Calculated properties

r²SCAN+rVV10 predicts that PdPt2Br6 (C2/c) has a nearest-neighbour Pt–Br distance of 2.42 Å and a nearest-neighbour Pd–Br distance of 2.46 Å.
r²SCAN predicts that Zr₃TiGa₂ (Cmmm) has a nearest-neighbour Zr–Ga distance of 2.84 Å and a nearest-neighbour Zr–Ti distance of 2.89 Å.
r²SCAN predicts that Ti₃VMo (P2₁/m) has a nearest-neighbour V–Mo distance of 2.55 Å and a nearest-neighbour Ti–Mo distance of 2.64 Å.
r²SCAN gives Cm₃CoAl₃Ge₂ (P6̄2m) a nearest-neighbour Co–Al distance of 2.63 Å, a nearest-neighbour Al–Ge distance of 2.80 Å and a Cm–Co nearest-neighbor distance of 2.82 Å.
r²SCAN predicts that SrYCuS₃ (P2₁/m) has a nearest-neighbour Cu–S distance of 2.33 Å, a nearest-neighbour Y–S distance of 2.70 Å and a nearest-neighbour Sr–S distance of 3.03 Å.
r²SCAN predicts that Ni₃Rh₂ (Immm) has a nearest-neighbour Ni–Rh distance of 2.53 Å and a first-neighbor distance r(Ni–Ni) of 2.56 Å.
r²SCAN gives LaHf₂Ir₂ (I4/mmm) a first-neighbor distance r(Ir–Ir) of 2.64 Å, a nearest-neighbour Hf–Ir distance of 2.67 Å and a nearest-neighbour La–Ir distance of 3.45 Å.
r²SCAN predicts that La₂FeCoSi₂ (P4̄m2) has a nearest-neighbour Co–Si distance of 2.34 Å, a nearest-neighbour Fe–Si distance of 2.34 Å and a nearest-neighbour La–Fe distance of 3.03 Å.
r²SCAN+rVV10 gives La6Bi3As2Se (C2/m) a nearest-neighbour La–As distance of 3.08 Å, a nearest-neighbour La–Se distance of 3.15 Å and a nearest-neighbour La–Bi distance of 3.24 Å.
r²SCAN+rVV10 predicts that K₅BaI₆ (C2/m) has a nearest-neighbour Ba–I distance of 3.50 Å and a nearest-neighbour K–I distance of 3.50 Å.
r²SCAN predicts that VFe₅Si₂ (R3̄m) has a nearest-neighbour V–Fe distance of 2.38 Å, a nearest-neighbour Fe–Si distance of 2.40 Å and a first-neighbor distance r(Fe–Fe) of 2.43 Å.
r²SCAN gives SrMnOS (Cmc2₁) a nearest-neighbour Mn–O distance of 1.95 Å, a nearest-neighbour Sr–O distance of 2.44 Å and a nearest-neighbour Mn–S distance of 2.47 Å.
r²SCAN predicts that MnCoRhSi (F4̄3m) has a nearest-neighbour Co–Si distance of 2.51 Å, a nearest-neighbour Mn–Co distance of 2.51 Å and a nearest-neighbour Mn–Rh distance of 2.51 Å.
r²SCAN gives Ca₂Al₅ (C2/m) a first-neighbor distance r(Al–Al) of 2.66 Å and a nearest-neighbour Ca–Al distance of 3.12 Å.
r²SCAN+U gives NiZrF6 (Fm-3m) a nearest-neighbour Ni–F distance of 1.99 Å and a nearest-neighbour Zr–F distance of 2.01 Å.
r²SCAN+U+rVV10 gives Na3Tl3VCl8 (R-3m) a nearest-neighbour V–Cl distance of 2.54 Å, a nearest-neighbour Na–Cl distance of 2.76 Å and a nearest-neighbour Tl–Cl distance of 3.15 Å.
r²SCAN predicts that ZnSiP (C2/m) has a nearest-neighbour Si–P distance of 2.27 Å and a nearest-neighbour Zn–P distance of 2.32 Å.
r²SCAN gives Y₅Mg₁₆Cu₅ (Cmcm) a nearest-neighbour Mg–Cu distance of 2.68 Å, a nearest-neighbour Y–Cu distance of 2.96 Å and a first-neighbor distance r(Mg–Mg) of 2.98 Å.
r²SCAN gives La₂NiAgC (P4/mmm) a nearest-neighbour Ni–C distance of 1.82 Å, a nearest-neighbour La–C distance of 2.71 Å and a nearest-neighbour La–Ag distance of 3.26 Å.
r²SCAN gives Ru2TiIn (P4/mmm) a nearest-neighbour Ru–Ti distance of 2.65 Å and a nearest-neighbour Ru–In distance of 2.79 Å.
r²SCAN gives Sc₂PdAg (Fm3̄m) a nearest-neighbour Sc–Ag distance of 2.90 Å and a nearest-neighbour Sc–Pd distance of 2.90 Å.
r²SCAN+U predicts that Na2ZnU2(C2O4)6·4H2O (P-1) has a nearest-neighbour H–O distance of 0.97 Å, a nearest-neighbour C–O distance of 1.23 Å, a nearest-neighbour Zn–O distance of 2.06 Å, a nearest-neighbour Na–O distance of 2.32 Å and a nearest-neighbour U–O distance of 2.38 Å.
r²SCAN+rVV10 gives Ca₂(O₂)Br₃ (C2/m) a first-neighbor distance r(O–O) of 1.34 Å, a nearest-neighbour Ca–O distance of 2.32 Å and a nearest-neighbour Ca–Br distance of 2.90 Å.
r²SCAN+rVV10 predicts that C10H7ClO (Pna21) has a nearest-neighbour H–O distance of 0.99 Å, a nearest-neighbour C–H distance of 1.08 Å, a first-neighbor distance r(C–C) of 1.37 Å, a nearest-neighbour C–O distance of 1.37 Å and a nearest-neighbour C–Cl distance of 1.74 Å.
r²SCAN predicts that MnCu₃ (I4/mmm) has a first-neighbor distance r(Cu–Cu) of 2.57 Å and a nearest-neighbour Mn–Cu distance of 2.57 Å.
r²SCAN gives SrNb3S6 (P63/mcm) a nearest-neighbour Nb–S distance of 2.48 Å and a nearest-neighbour Sr–S distance of 2.96 Å.
r²SCAN gives Ni₇Pt₅ (C2/m) a first-neighbor distance r(Ni–Ni) of 2.53 Å and a nearest-neighbour Ni–Pt distance of 2.54 Å.
r²SCAN predicts that MnPd₈Ge₂ (C2/m) has a nearest-neighbour Pd–Ge distance of 2.41 Å and a nearest-neighbour Mn–Pd distance of 2.63 Å.
r²SCAN+rVV10 predicts that WTeSe (P3̄m1) has a nearest-neighbour W–Se distance of 2.55 Å and a nearest-neighbour W–Te distance of 2.70 Å.
r²SCAN gives BiInO2 (R-3m) a nearest-neighbour In–O distance of 2.21 Å and a nearest-neighbour Bi–O distance of 2.38 Å.
r²SCAN gives MgAg₄P₂ (R3̄m) a nearest-neighbour Ag–P distance of 2.58 Å and a nearest-neighbour Mg–P distance of 2.96 Å.
r²SCAN gives Rh₅Be₇ (Immm) a nearest-neighbour Rh–Be distance of 2.26 Å and a first-neighbor distance r(Be–Be) of 2.46 Å.